First-principles data

Task: estimate the GGA-PBEsol result for alpha-Al<sub>2</sub>O<sub>3</sub> (space group #167).
Answer: distance from O to Al (the 2 nearest Al) 1.86 Å, stretching force constant between O and Al (the 2 nearest Al) 6.4 eV/Å², distance from O to Al (the 3rd to 4th nearest Al) 1.97 Å and stretching force constant between O and Al (the 3rd to 4th nearest Al) 1.6 eV/Å²

Q: What does r²SCAN with semicore states give for a Zn atom (bonded to 4 O at 1.93 to 1.97 Å) in amorphous Ga-Zn oxide (Ga:Zn = 1:5) (defect-free, quenched sample 2) (remark: such values missed their lab check; a learned potential made the glass)?
A: The quadrupole coupling C_Q of ⁶⁷Zn is -6.9 MHz.

Task: estimate the r²SCAN result for an O atom (bonded to 3 In and 1 Zn at 2.06 to 2.16 Å) in amorphous oxide of In and Zn in the atomic ratio 5:1 (defect-free, quenched sample 1) (remark: such values missed their lab check; a learned potential made the glass).
Answer: quadrupole coupling C_Q of ¹⁷O -1.97 MHz and field-gradient asymmetry η 0.73

Q: What does GGA-PBEsol give for randomly placed interstitial N atoms in Rh (space group Fm-3m) (5.8 per 100 lattice sites)?
A: The shortest distance from N to the nearest N is 2.83 Å, the shortest distance from N to the nearest Rh is 1.93 Å and the shortest distance from Rh to the nearest Rh is 2.57 Å.

Q: What does ωB97M-V/SMD//B3LYP-D4 give for the aqueous oxidation of the Ge-Ge bond of Ge(GeH3)(SiH3)(OH)-GeH3 (a cluster model of SiGe) by peracetic acid (3 further explicit waters, etchant at 1 mol/L, one-step oxidation) (remark: this method missed its lab check; probably too high, as this functional overestimates saddles with a long O-O bond)?
A: The Gibbs energy of the transition state relative to the separated reactants (3 Ge-O bonds form, Ge-Ge breaks and O-O breaks, 25 °C) is 131.6 kJ/mol.

Q: What does HSE06 on r²SCAN+rVV10 geometries give for a Pca2_1 Hf<sub>0.5</sub>Zr<sub>0.5</sub>O<sub>2</sub> (111) slab in vacuum (3 cation layers) (polar axis c, Hf and Zr in alternate planes, in-plane lattice relaxed, with areas as cut, bare) (remark: not checked against measurements; the k-mesh can miss a band edge)?
A: The electron affinity (from the bulk band edge, polarization's positive face) is 1.65 eV and the electron affinity (from the bulk band edge, polarization's negative face) is 2.94 eV.

Q: What does LAK on r²SCAN geometries give for an O vacancy (charge +1; the missing O was bonded to 1 In, 1 Ga and 2 Zn; nearest metals Ga at 1.8 Å, Zn at 2.1 Å, Zn at 2.1 Å, In at 2.7 Å and In at 3.2 Å) in amorphous-phase InGaZnO<sub>4</sub> (remark: not checked against measurements; a learned potential made the glass; this form is never the stable one in HSE06)?
A: The standard deviation of the whole ESR pattern from In, Ga and H hyperfine splittings is 49.7 mT, the standard deviation of the whole ESR pattern from In, Ga and H hyperfine splittings (without the nucleus that adds most) is 7.8 mT and the participation ratio of the spin (as a share of a cell of about 170 atoms) is 0.053.

Task: estimate the rev-vdW-DF2 result for the surface reaction H<sub>2</sub>* + Br* → HBr* + H* on the Mo(110) surface (remark: not checked against measurements).
Answer: reaction energy (each species adsorbed separately) 1.55 eV

Q: What does DLPNO-CCSD(T)/CBS//B3LYP-D4 plus ωB97M-V/SMD solvation give for the aqueous cleavage of the Si-O bond of SiF2-O in the ring SiF2O(SiH2O) (a cluster model of strained SiO2) by water (3 further explicit waters, in pure water, associative path) (remark: this method missed its lab check; in ωB97M-V/SMD it lies below a neighboring minimum, so is no barrier from that side)?
A: The Gibbs energy of the second transition state relative to the separated reactants (H transfer, 25 °C) is -27.3 kJ/mol and the Gibbs energy of the third transition state relative to the separated reactants (Si-O breaks and H transfer, 25 °C) is -37.0 kJ/mol.

Task: estimate the LAK + defect scattering theory result for substitutional iridium in cubic Nb (space group #229).
Answer: residual resistivity in the dilute limit 2.02 μΩ cm per at.%

Task: estimate the PBE0-D3(BJ) on r²SCAN+rVV10 geometries result for the reaction Si-CH3 + HF → Si-F + CH4 of one molecule with one Si-CH3 bond in porous organosilica glass (SiCOH) with Me/Si = 2/3 (simulation cell: Si<sub>27</sub>C<sub>18</sub>O<sub>45</sub>H<sub>54</sub>) (at one 1.84 Å bond picked for a low transition state, with the attacked Si bonded to O at 1.62, O at 1.62, O at 1.63 and C at 1.84 Å, and the leaving C to H at 1.09, H at 1.10, H at 1.10 and Si at 1.84 Å at angles of 110°, 111° and 111° to the bond) (remark: the glass is a bond-switching model).
Answer: calculated gap of the cell at Γ (before the molecule comes) 7.82 eV, calculated gap of the cell at Γ (with the molecule beside it, before it reacts) 7.85 eV, calculated gap of the cell at Γ (at the transition state) 7.77 eV and calculated gap of the cell at Γ (in the product) 7.92 eV

Task: estimate the HISS result for B on Al's site in wurtzite AlN (space group P63mc) (net spin 1 μB at charge +1 and 0 μB at charge 0).
Answer: mass-weighted displacement ΔQ between the charge states (+1/0) 3.17 amu^½ Å and largest displacement of an atom between the charge states (+1/0) 0.52 Å

Q: What does ωB97X-D3(BJ) give for the transition state of the gas-phase ligand exchange InCp + Al(CH3)3 → In(CH3) + Al(CH3)2Cp (singlet path)?
A: The Al-C distance (forming bond) is 2.26 Å and the Al-C Mayer bond order (forming bond) is 1.97.

Task: estimate the DFT-LDA result for m-phase ZrO<sub>2</sub> (P21/c) containing aluminum at 6.25% and tantalum at 6.25% of all cations (clamped to the polar phase's (001) plane at 0% biaxial strain, in its own lowest orientation, one quasi-random Zr28Al2Ta2O64 cell) (remark: not checked against measurements).
Answer: shortest edge of the pseudocubic cell 4.977 Å, middle edge of the pseudocubic cell 5.205 Å and longest edge of the pseudocubic cell 5.208 Å

Q: What does transition-state theory on HSE06-D3(BJ)//r²SCAN+rVV10 give for the reaction Si-H* + AlMe2(OiPr) → Si-AlMe(OiPr)* + CH4 (ligand exchange on a hydrogen-ended surface) on Si0.5Ge0.5(100)-(2×1), with one H on each dimer atom (1.22 nm² cell) (remark: not checked against measurements; one random arrangement of the alloy)?
A: The log10 of the rate constant of crossing the barrier in s⁻¹ (from the adsorbed state, 100 °C) is -2.7, the log10 of the rate constant of crossing the barrier in s⁻¹ (from the adsorbed state, 200 °C) is 0.5, the log10 of the rate constant of crossing the barrier in s⁻¹ (from the adsorbed state, 300 °C) is 2.6 and the log10 of the rate constant of crossing the barrier in s⁻¹ (from the adsorbed state, 400 °C) is 4.1.

Task: estimate the HISS result for a mercury dopant on a silicon site in alpha-quartz SiO<sub>2</sub> (net spin 0 μB at charge 0 and 1 μB at charge -1, in a metastable form at charge -1) (remark: a lower electronic state was found; such values missed their lab check).
Answer: vertical photoionization energy (electron release from charge -1) 7.48 eV and vertical emission energy if radiative (hole capture at charge -1) 1.49 eV

Q: What does HSE06 on r²SCAN geometries give for a Ga atom (bonded to 4 O at 1.81 to 1.93 Å) in a-In–Ga–Zn–O with cation ratio In:Ga:Zn = 1:2:1 (defect-free, quenched sample 1) (remark: such values missed their lab check; a learned potential made the glass)?
A: The quadrupole coupling C_Q of ⁷¹Ga is 17.5 MHz.

Q: What does r²SCAN+rVV10 give for a Si atom (in F3Si; bonded to 3 F, and to O of the surface) of reacted SiF4 (split into F3Si (on Hf and O) and F (on Hf)) on bare monoclinic HfO2(-111) (coverage 0.76 per nm²) (remark: other products may be lower)?
A: The shortest bond length Si-F is 1.56 Å, the longest bond length Si-F is 1.61 Å, the bond length Si-O (to the surface) is 1.60 Å and the height above the adsorbate-free surface's top heavy atom is 1.4 Å.

Q: What does optB88-vdW//rev-vdW-DF2 give for the surface reaction SiIOCH(CH<sub>2</sub>N(CH<sub>3</sub>)<sub>2</sub>)(CH<sub>3</sub>)(ads) → dmap(ads) + SiI(ads) on δ-Ni<sub>2</sub>Si(100) (Ni termination, b < a < c) (dmap: 1-dimethylamino-2-propoxide) (remark: the same calculation in rev-vdW-DF2 missed its lab check; further bonds break past the saddle)?
A: The activation barrier from the adsorbed reactant is 1.04 eV.

Q: What does r²SCAN+rVV10 give for polar orthorhombic (Pca21) ZrO<sub>2</sub> with Gd on 6.25% of the cation sites and compensating vacancies on 1.56% of the O sites ((111) film at +2% biaxial strain, one quasi-random Zr30Gd2O63 cell, lowest unconstrained path found for polarization reversal in 32 formula units) (remark: not checked against measurements)?
A: The switching barrier is 3.1 meV per formula unit.

Q: What does optB88-vdW//rev-vdW-DF2 give for surface decomposition of SiH<sub>3</sub>OCH<sub>3</sub>* to SiH<sub>2</sub>OCH<sub>3</sub>* + H* on the Si termination of TaSi<sub>2</sub>(10-12) (remark: not checked against measurements; the surface itself rearranges)?
A: The reaction energy (each species adsorbed separately) is -0.50 eV.

Task: estimate the harmonic transition-state theory on r²SCAN+rVV10//rev-vdW-DF2 result for WCl<sub>6</sub>_ads → WCl<sub>5</sub>_ads + Cl_ads on silicon-terminated tetragonal WSi<sub>2</sub>(112) (remark: the same calculation in rev-vdW-DF2 missed its lab check on barriers; the barrier may be too low, as DFT didn't follow the whole path).
Answer: log10 of the forward rate constant in s⁻¹ (200 °C) 12.4, log10 of the forward rate constant in s⁻¹ (300 °C) 12.4, log10 of the forward rate constant in s⁻¹ (400 °C) 12.4, log10 of the backward rate constant in s⁻¹ (300 °C, per site at unit coverages) -1.4 and log10 of the reaction probability per collision from the gas (300 °C) 0.0

Q: What does scalar-relativistic CCSD(T) give for a two-atom system of uncharged Al and Sc in free space (lowest electronic state found, relative to the separate atoms) (remark: not checked against measurements)?
A: The interaction energy (1 Å apart) is 75.94 eV, the interaction energy (1.1 Å apart) is 50.05 eV, the interaction energy (1.2 Å apart) is 32.36 eV, the interaction energy (1.3 Å apart) is 21.38 eV, the interaction energy (1.4 Å apart) is 14.42 eV and the interaction energy (1.5 Å apart) is 9.947 eV.

Task: estimate the r²SCAN+rVV10 result for single Y atom on freestanding monolayer 1H-WS<sub>2</sub> with a V_W defect (where it lands, in a periodic sheet of 80 atoms).
Answer: highest filled level relative to the vacuum (on the atom's side) -4.43 eV and lowest empty level relative to the vacuum (on the atom's side) -4.09 eV